DFT results

Q: What does detailed balance with unit sticking on r2SCAN+rVV10//rev-vdW-DF2 give for cod adsorbed on Al/Cu-terminated η2-CuAl(001) (axes b < c < a) (cod: 1,5-cyclooctadiene) (remark: the same calculation in rev-vdW-DF2 missed its lab check on binding energies)?
A: The log10 k_des (s⁻¹) at 200 °C is 3.8, the log10 k_des (s⁻¹) at 300 °C is 6.3 and the log10 k_des (s⁻¹) at 400 °C is 8.0.

Q: What does detailed balance with unit sticking on rev-vdW-DF2 give for AlCl2I adsorbed on Al/Cu-terminated θ-CuAl2(101) (remark: this method missed its lab check on binding energies)?
A: The log10 k_des (s⁻¹) at 200 °C is -0.6, the log10 k_des (s⁻¹) at 300 °C is 2.4 and the log10 k_des (s⁻¹) at 400 °C is 4.4.

Task: estimate the detailed balance with unit sticking on r2SCAN+rVV10//rev-vdW-DF2 result for NO/RuAl(110) with mixed Al/Ru termination (remark: the same calculation in rev-vdW-DF2 missed its lab check on binding energies; the slab's lower magnetic state isn't used).
Answer: log10 k_des (s⁻¹) at 200 °C -13.7, log10 k_des (s⁻¹) at 300 °C -8.6 and log10 k_des (s⁻¹) at 400 °C -5.0